Computed values

Nd3S2Br5 (Pnma)
functional: r2SCAN and r2SCAN+rVV10
highest polar LO phonon frequency: 325 cm^-1